ωB97M-V//ωB97X-D3(BJ) run on the gas-phase dissociation HfHCl2⁻ → HfHCl + Cl⁻ (remark: not checked against measurements; spin-contaminated) finished: dissociation energy at 0 K = 2.76 eV
ωB97M-V//ωB97X-D3(BJ) run on gas-phase bond cleavage in ReO₃(OH)⁻ yielding ReO₂(OH) + O⁻ (remark: not checked against measurements) finished: dissociation energy at 0 K = 5.87 eV
ωB97M-V//ωB97X-D3(BJ) run on gas-phase dissociation SiI(OMe)3⁻ → Si(OMe)3⁻ + I (remark: not checked against measurements; the ion is at best metastable) finished: dissociation energy at 0 K = 1.98 eV
ωB97M-V//ωB97X-D3(BJ) run on gas-phase bond cleavage in TaHCl₂⁻ yielding TaCl₂ + H⁻ (remark: not checked against measurements; a ground state's spin is unsure) finished: dissociation energy at 0 K = 3.48 eV
ωB97M-V//ωB97X-D3(BJ) run on SiH₂Br⁺ formation from gaseous SiH₂FBr⁺ by neutral loss of F (remark: not checked against measurements) finished: dissociation energy at 0 K = 3.45 eV
ωB97M-V//ωB97X-D3(BJ) run on AlI₂⁻(g) → AlI⁻(g) + I(g) (remark: not checked against measurements) finished: dissociation energy at 0 K = 3.86 eV
ωB97M-V//ωB97X-D3(BJ) run on TeBr₃⁻(g) → TeBr₂⁻(g) + Br(g) (remark: not checked against measurements) finished: dissociation energy at 0 K = 2.07 eV
ωB97M-V//ωB97X-D3(BJ) run on gas-phase dissociation TaEtCl4⁻ → TaEtCl3 + Cl⁻ (remark: not checked against measurements) finished: dissociation energy at 0 K = 2.47 eV
ωB97M-V//ωB97X-D3(BJ) run on breakup of the gaseous Ru(OAc)⁺ ion into a singly charged ruthenium cation and neutral OAc (remark: not checked against measurements; an atom's spin-orbit lowering may be too small) finished: dissociation energy at 0 K = 3.42 eV
ωB97M-V//ωB97X-D3(BJ) run on loss of CF₂ from gas-phase CHF₂CF₂⁺ to form CHF₂⁺, parent molecule: 1,1,2,2-tetrafluoroethyl radical (remark: not checked against measurements) finished: dissociation energy at 0 K = 2.07 eV
ωB97M-V//ωB97X-D3(BJ) run on gas-phase dissociation ZrCl4(thf)⁻ → ZrCl3(thf) + Cl⁻, thf: tetrahydrofuran (remark: not checked against measurements) finished: dissociation energy at 0 K = 2.40 eV
ωB97M-V//ωB97X-D3(BJ) run on LaHCl₂⁻(g) → LaHCl⁻(g) + Cl(g) (remark: not checked against measurements) finished: dissociation energy at 0 K = 5.53 eV
ωB97M-V//ωB97X-D3(BJ) run on the gas-phase dissociation MoCpCl2⁺ → MoCpCl⁺ + Cl (remark: not checked against measurements) finished: dissociation energy at 0 K = 3.19 eV
ωB97M-V//ωB97X-D3(BJ) run on dissociation of gaseous ZnCl(OSiH₃)⁻ into ZnCl and SiH₃O⁻ (remark: not checked against measurements) finished: dissociation energy at 0 K = 2.21 eV
ωB97M-V//ωB97X-D3(BJ) run on SnBr₃⁺ formation from gaseous SnClBr₃⁺ by neutral loss of Cl (remark: not checked against measurements) finished: dissociation energy at 0 K = 1.36 eV
ωB97M-V//ωB97X-D3(BJ) run on the gas-phase dissociation InHF2⁺ (rearranged) → InF2 + H⁺ (remark: not checked against measurements) finished: dissociation energy at 0 K = 7.47 eV
ωB97M-V//ωB97X-D3(BJ) run on gas-phase dissociation c-C6H12⁺ → C6H11⁺ (SMILES [CH]1CCCCC1) + H, parent molecule: cyclohexane (remark: not checked against measurements) finished: dissociation energy at 0 K = 1.38 eV
ωB97M-V//ωB97X-D3(BJ) run on reaction RuH₂(CO)₃⁺(g, rearranged) → RuH(CO)₃⁺(g) + H(g) (remark: not checked against measurements) finished: dissociation energy at 0 K = 2.41 eV
ωB97M-V//ωB97X-D3(BJ) run on gas-phase dissociation GaMe2(nPr)⁺ → GaMe(nPr) + CH3⁺ (remark: not checked against measurements) finished: dissociation energy at 0 K = 4.94 eV
ωB97M-V//ωB97X-D3(BJ) run on the gas-phase dissociation PGMEA⁺ (rearranged) → CH3OCH2CH(CH3)OCO⁺ (as loosely held pieces) + CH3, parent molecule: 1-methoxy-2-propyl acetate (remark: not checked against measurements) finished: dissociation energy at 0 K = 1.59 eV
ωB97M-V//ωB97X-D3(BJ) run on gas-phase dissociation InBr3(py)⁻ → InBr2(py) + Br⁻, py: pyridine (remark: not checked against measurements) finished: dissociation energy at 0 K = 1.55 eV
ωB97M-V//ωB97X-D3(BJ) run on Te(SiH₃)Cl⁻(g) → TeCl⁻(g) + SiH₃(g) (remark: not checked against measurements) finished: dissociation energy at 0 K = 2.11 eV
ωB97M-V//ωB97X-D3(BJ) run on gas-phase dissociation HfMeF⁺ → HfMe + F⁺ (remark: not checked against measurements) finished: dissociation energy at 0 K = 17.23 eV
ωB97M-V//ωB97X-D3(BJ) run on gas-phase dissociation GaBr3(py)⁺ → GaBr3 + pyridine⁺, py: pyridine (remark: not checked against measurements) finished: dissociation energy at 0 K = 1.51 eV
ωB97M-V//ωB97X-D3(BJ) run on gas-phase dissociation ScCl3(NHMe2)⁺ (in loosely held pieces) → ScCl3⁺ + HNMe2 (remark: not checked against measurements) finished: dissociation energy at 0 K = 3.22 eV
ωB97M-V//ωB97X-D3(BJ) run on gas-phase bond cleavage in TaO₂H⁻ yielding TaO₂ + H⁻ (remark: not checked against measurements) finished: dissociation energy at 0 K = 4.56 eV
ωB97M-V//ωB97X-D3(BJ) run on loss of SiH₃ from gas-phase Mg(SiH₃)Cl⁺ to form MgCl⁺ (remark: not checked against measurements) finished: dissociation energy at 0 K = 1.17 eV
ωB97M-V//ωB97X-D3(BJ) run on the gas-phase dissociation ReH4⁺ → ReH3 + H⁺ (remark: not checked against measurements; a ground state's spin is unsure) finished: dissociation energy at 0 K = 8.09 eV
ωB97M-V//ωB97X-D3(BJ) run on gas-phase fragmentation [Ir(PF₃)]⁻ → [PF₃]⁻ + Ir (remark: not checked against measurements; includes a large, rough spin-orbit shift; unsure, as CCSD(T) disagrees; a ground state's spin is unsure) finished: dissociation energy at 0 K = 3.71 eV
ωB97M-V//ωB97X-D3(BJ) run on gas-phase dissociation SnCl4(NHMe2)⁻ → SnCl3(NHMe2)⁻ + Cl (remark: not checked against measurements) finished: dissociation energy at 0 K = 2.08 eV
ωB97M-V//ωB97X-D3(BJ) run on CHF₂O⁻(g) → COF₂⁻(g) + H(g), parent molecule: difluoromethoxy radical (remark: not checked against measurements) finished: dissociation energy at 0 K = 3.88 eV
ωB97M-V//ωB97X-D3(BJ) run on [CH₂FCF₂]⁻ (loose complex) → H⁻ + C₂HF₃ in the gas phase, parent molecule: 1,1,2-trifluoroethyl radical (remark: not checked against measurements) finished: dissociation energy at 0 K = 3.24 eV